Formula, Space group, System, Method, Remark, Result
HfZrSr2O6, P4/mbm, -, LDA, doubtful: it includes the strain energy of another functional's geometry, energy difference ΔE with respect to the I4/m ordered configuration -0.022 meV atom⁻¹
ZrHfO4, Pmmn, +0.8% uniaxial strain along [001], PBE, -, calculated direct band gap 4.224 eV